Calculated properties

Task: estimate the rMS-RPBEl result for Ba3 Ca1 Fe2 O9 (#164) (remark: doubtful: it includes the strain energy of another functional's geometry).
Answer: formation energy per atom -1.95 eV per atom